compound & symmetry & system & functional & remark & substitution energy [eV] \\
\hline
monoclinic ordered Sc$_{0.25}$Ga$_{0.5}$Al$_{0.25}$N & Pm & lead at the scandium position (Pb$_\text{Sc}$), 1 of 4 replaced & PET-OMat-S+D3(BJ) (machine-learned potential) & - & 5.68 \\
zinc-blende InSb & F-43m & Zr substituting for In, 1 in 16 & DFT (r2SCAN) & doubtful & 0.77 \\
orthorhombic GaBNP & Pmc2$_{1}$ & aluminum at the boron position (Al$_\text{B}$), 1 of 8 replaced & DFT-PBEsol & - & -0.68 \\
orthorhombic Sn$_{2}$Pt$_{3}$ & Cmcm & indium at the tin position (In$_\text{Sn}$) (7-fold site), 1 of 12 replaced & rev-vdW-DF2 & doubtful: it includes the strain energy of another functional's geometry & 0.07 \\
orthorhombic antiperovskite Sr$_{3}$SiO & - & tin at the silicon position (Sn$_\text{Si}$), 1 of 8 replaced & PET-OMat-S (machine-learned potential) & - & -0.80 \\
cubic ZnFe$_{4}$Ta & F$\bar{4}$3m & molybdenum at the tantalum position (Mo$_\text{Ta}$), 1 of 4 replaced & DFT (LDA) & - & 0.93 \\
trigonal Al$_{3}$Ga$_{2}$ScN$_{6}$ & P3m1 & sulfur at the nitrogen position (S$_\text{N}$) (site 4 of 6), 1 of 18 replaced & DFT-PBEsol & - & 2.60 \\
tetragonal ordered Mg$_{0.5}$Hg$_{0.5}$SiP$_{2}$ & I$\bar{4}$ & silver at the magnesium position (Ag$_\text{Mg}$), 1 of 8 replaced & DFT-PBEsol & - & 1.89 \\
Sc3ZrGe2C2 & P3m1 & Mg substituting for Sc (site 1 of 3), 1 in 12 & PET-OMAD-S (machine-learned potential) & - & 1.79 \\
monoclinic ordered W$_{0.25}$Mo$_{0.75}$S$_{0.75}$Se$_{1.25}$ & Pm & phosphorus at the sulfur position (P$_\text{S}$) (site 1 of 3), 1 of 6 replaced & rVV10 & - & 1.63 \\
monoclinic GaPdCaSr & C2 & indium at the gallium position (In$_\text{Ga}$), 1 of 7 replaced & DFT-PBEsol & - & 0.23 \\
rhombohedral La$_{3}$Ba$_{5}$S$_{8}$ & R$\bar{3}$m & strontium at the barium position (Sr$_\text{Ba}$) (site 2 of 3), 1 of 10 replaced & SG4 & doubtful: it includes the strain energy of another functional's geometry & -0.18 \\